Simulation summary

r²SCAN predicts that Pb₄Se₃Te (P4mm, #99) has an effective mass of electrons of 0.20 m_e.
r2SCAN+rVV10 gives NaSb (P2₁/c, #14) (-0.8% (100) biaxial strain) an effective mass of electrons of 0.29 m_e.
RPBE predicts that Hf₂ZrSnS₈ (P-42m, #111) (at a pressure of 5 GPa) has an effective mass of electrons of 0.31 m_e.
GGA-PBEsol predicts that Ga₃AlB₂N₆ (Cm, #8) (at a pressure of 8 GPa) has an effective mass of electrons of 0.44 m_e.
GGA-PBEsol gives GaP (R-3m, #166) an effective mass of electrons of 0.26 m_e. As measured, GaP (F-43m) has an electron mass of 0.25 m_e (n-type, cyclotron mass, B along [100], pulsed-field cyclotron resonance).
LDA predicts that Ag₃PS₄ (Pmn2₁, #31) (+1.2% (001) biaxial strain) has an effective mass of electrons of 0.22 m_e.
GGA-PBEsol predicts that Na2TiO3 (C2/c) (+1% uniaxial strain along [001]) has an effective mass of electrons of 2.65 m_e.
mBJ predicts that LuScSi₂O₇ (C2/c, #15) (remark: doubtful) has an effective mass of electrons of 8.49 m_e.
GGA-PBEsol gives Cu2AlGaO4 (Imm2) (-0.5% biaxial strain in the (001) plane) an effective mass of electrons of 0.56 m_e.
GGA-PBE gives ZrTi3O8 (C222) (+0.8% biaxial strain in the (010) plane) an effective mass of electrons of 0.68 m_e.
GGA-PBEsol gives Y₂O₃ (Pbcn, #60) an effective mass of electrons of 1.13 m_e.
GGA-PBE gives Cd₆SeSTe₄ (P3, #143) (-2.4% uniaxial strain parallel to [1-100]) an effective mass of electrons of 0.06 m_e.
r²SCAN predicts that RbLuS₂ (R-3m, #166) has an effective mass of electrons of 0.51 m_e.
GGA-PBEsol gives YTaO₄ (P-4m2, #115) (remark: doubtful) an effective mass of electrons of 0.64 m_e.
SCAN predicts that BaPbHf₂O₆ (Pmm2, #25) (+2.4% axial strain along [001] at fixed cross-section) has an effective mass of electrons of 0.99 m_e.
GGA-PBEsol predicts that β-LaSc₃B₄O₁₂ (-2% uniaxial strain parallel to [1-100]) has an effective mass of electrons of 6.07 m_e.
GGA-PBE predicts that InAlO₃ (R32, #155) has an effective mass of electrons of 0.25 m_e.
optB86b-vdW gives ZrS2 (P63mc) an effective mass of electrons of 0.69 m_e.
GGA-PBE predicts that Ga₄AlP₅ (Imm2, #44) (remark: doubtful) has an effective mass of electrons of 0.34 m_e.
LDA predicts that Pb2AlNbO6 (Pmm2) (+0.75% biaxial strain in the (001) plane) (remark: doubtful) has an effective mass of electrons of 0.59 m_e.
GGA-PBEsol predicts that AlGaZnO₄ (R3m, #160) has an effective mass of electrons of 0.27 m_e.
GGA-PBE predicts that YLuSi₂O₇ (C2, #5) (same cell size and shape as LuInSi₂O₇) has an effective mass of electrons of 0.49 m_e.
LDA gives HfZrS₄ (P-3m1, #164) (-1.6% uniaxial strain parallel to [1-100]) an effective mass of electrons of 0.49 m_e.
r2SCAN+D3(BJ) gives B₃P₂As (I-4m2, #119) (+1% uniaxial strain parallel to [100]) an effective mass of electrons of 0.32 m_e.